Simulation summary

DFT (LDA) run on SnSi3 (tin silicide) [P1, triclinic] (remark: doubtful: it includes the strain energy of another functional's geometry) finished: mixing enthalpy (reference states: Si and Sn, both in space group R-3) = 83.80 meV/atom